Computed values

formula	space group	case	method	result
Sn₂Au₂Sr	P2₁/m	-	DFT-PBEsol	DOS within ~0.2 eV of EF 0.441 states/eV per atom
Mo₄HfSc	F-43m	pressure: 5 GPa	r2SCAN+SOC	DOS within ~0.2 eV of EF 0.695 states/eV per atom
Al₂Ga₂N₃As	Pmm2	-	DFT-HSE06	DOS within ~0.2 eV of EF 0.054 states/eV per atom
PdPtCo₂Si₂	P4mm	+2.25% [110] uniaxial strain	DFT-r2SCAN	DOS within ~0.2 eV of EF 0.672 states/eV per atom; strain energy per atom 4.257 meV atom⁻¹; axial stress under uniaxial loading (tensile positive) 4.901 GPa
SrPdPt2O6	Cmmm	-	DFT-PBEsol	DOS within ~0.2 eV of EF 0.183 states/eV per atom
AgBa₄As	P2/m	-	SOGGA	DOS within ~0.2 eV of EF 1.070 states/eV per atom
In₄CuNi	P4/mmm	in the unit cell of NiAgIn₄	DFT-HSE06	DOS within ~0.2 eV of EF 0.330 states/eV per atom
Co₂LuGe₂	I4/mmm	-1.5% [001] uniaxial strain	DFT-HSE06	DOS within ~0.2 eV of EF 0.223 states/eV per atom; strain energy per atom 2.274 meV atom⁻¹; axial stress under uniaxial loading (tensile positive) -3.312 GPa